According to r2SCAN, zirconium digermanide (P2_1/m) has a K0 of 117 GPa.

As measured, HgO (P3221) has a formation enthalpy of -21.4 kcal/mol (hexagonal, 298 K). At the r²SCAN+rVV10 level, hexagonal mercury oxide shows a formation energy per atom of -0.44 eV/atom.

At the r2SCAN level, the (010) Hf2N2O surface (P2_1/m) (t_film = 6.8 Å) shows a CBM depth below vacuum of 2.21 eV.

At the PBEsol+DMFT level, Mn2Zn5Ga (Pbam) shows a largest lasting magnetic moment of any d shell in the paramagnetic regime of 2.239 μ_B and a max. d-shell μ_inst of 2.723 μ_B.